{"compound": "monoclinic CrRh2", "space_group": "C2/m", "method": "PBEsol", "E_form [eV/atom]": -0.05}
{"compound": "CaGe2Ir2", "space_group": "I4/mmm", "method": "PBEsol", "E_form [eV/atom]": -0.47}
{"compound": "rhombohedral BaH6Ir", "space_group": "R-3m", "method": "SCAN", "remark": "doubtful: it includes the strain energy of another functional's geometry", "E_form [eV/atom]": -0.21}
{"compound": "cubic Al2Mg6N", "space_group": "Fm-3m", "method": "r2SCAN+SOC", "E_form [eV/atom]": -0.19}
{"compound": "monoclinic B2S2Te9", "space_group": "C2", "method": "PBEsol", "remark": "doubtful: it includes the strain energy of another functional's geometry", "E_form [eV/atom]": 0.27}
{"compound": "orthorhombic AgPd", "space_group": "Pmmn", "method": "LDA", "E_form [eV/atom]": -0.03}
{"compound": "orthorhombic GaMgRu", "space_group": "Cmcm", "method": "r2SCAN+SOC", "E_form [eV/atom]": -0.26}
{"compound": "ZrTiGe2Si2", "space_group": "C2/m", "method": "PET-OMAD-S (machine-learned potential)", "E_form [eV/atom]": -0.41}